Simulation summary

1. MgLa2RhO6(010) surface (P21/c, no. 14), 8.4 Å thin film: DFT-PBEsol electronic DOS in a window of about ±0.2 eV centered on the Fermi energy 0.447 states/eV per atom, spin polarisation in the vicinity of the Fermi level -68.87 %, highest spin magnetic moment among all atomic sites 0.502 μB
2. ordered LaIn0.25Ga0.75(11-20) surface (R-3m, no. 166), 13.3 Å thin film: DFT-PBEsol (remark: doubtful: the cell's symmetry or starting geometry may have kept it from a lower structure) work function φ 3.12 eV